Calculated properties

compound & symmetry & system & method & remark & result \\
\hline
MoSn$_2$ & P6$_2$22 & (0001) facet, 4.9 Å film & SCAN & doubtful: it includes the strain energy of another functional's geometry & γ$_{surf}$ 1.18 J m-2 \\
Mg6CdZnO8 & P2/m & - & PBEsol & - & B$_0$ 160 GPa \\
B2 cobalt aluminide & Pm-3m & Mo$_{Al}$ center, 1 in 16 & optB88-vdW & - & N(E) within ~0.4 eV of E$_F$ 0.668 states/eV per atom; spin polarization near the Fermi level 8.17 %; total magnetic moment per cell 1.832 μ_B; maximum site-projected spin moment 0.124 μ_B \\
ordered MnS$_{0.5}$Se$_{0.5}$ & R-3m & P$_{Se}$ center, 1 in 7 & PBEsol & doubtful & total magnetic moment per cell 0.001 μ_B; maximum site-projected spin moment 3.834 μ_B \\